Calculations on a Ga atom (neighbours O at 1.82, 1.85, 1.86 and 1.92 Å; nearest metal Zn at 2.86 Å; 4.12 Å from the defect) at an O vacancy (charge +1; the missing O was bonded to 2 In and 1 Ga; nearest metals In at 1.7 Å, Ga at 1.9 Å, In at 2.3 Å, Ga at 3.7 Å and Ga at 3.7 Å) in InGaZnO$_{4}$ in the amorphous state with LAK on r2SCAN geometries (remark: a learned potential made the glass; this form is never the stable one in HSE06) yield a site-projected s spin magnetisation (PAW sphere) of 0.003 electrons, a p contribution to the atom's net spin in its projector augmented-wave (PAW) sphere of 0.004 electrons and a spin-up minus spin-down d occupation in the atom's PAW sphere of 0.001 electrons.